With r2SCAN, we obtain for YTh5 (P-3m1) a formation energy per atom of 0.0 eV per atom.

With HSE06, we obtain for ZnSnSiO5 (P2_1/m) a formation energy per atom of -2.1 eV per atom.

Calculations on Y3NiSb3 (I-4m2) with r2SCAN yield a formation energy per atom of -1.2 eV per atom.

Calculations on Sr3Nb2O7 (Cmcm) with r2SCAN yield a formation energy per atom of -3.1 eV per atom.

Calculations on SrSi6N8 (Imm2) with r2SCAN yield a formation energy per atom of -1.3 eV per atom.

Calculations on Ba12Ru2O15 (C2/m) with r2SCAN yield a formation energy per atom of -2.5 eV per atom.

With r2SCAN, we obtain for Cu3PSe3S (Pmn2_1) a formation energy per atom of -0.2 eV per atom.

With r²SCAN+rVV10, we obtain for Ag3TaTe2Se2 (F-43m) a formation energy per atom of -0.3 eV per atom.

With r2SCAN, we obtain for FeIr4B2 (P-3m1) a formation energy per atom of -0.2 eV per atom.

Calculations on Zn24Cr7UN32 (Cm) with r2SCAN yield a formation energy per atom of -0.3 eV per atom.

With r2SCAN, we obtain for Hf3Ir2ZnSb4 (I-42d) a formation energy per atom of -0.5 eV per atom.

Calculations on UAuSn (P6_3mc) with r2SCAN yield a formation energy per atom of -0.5 eV per atom.

With r2SCAN, we obtain for Hg4Sc3Hf6N8 (P-3m1) a formation energy per atom of -1.6 eV per atom.

With r2SCAN, we obtain for TiCoGe (Pnma) a formation energy per atom of -0.6 eV per atom.

With r²SCAN+rVV10, we obtain for Y3Cu3Sb4 (I-43d) a formation energy per atom of -0.8 eV per atom.

With r2SCAN, we obtain for Yb6Ni16Si7 (Fm-3m) a formation energy per atom of -0.6 eV per atom.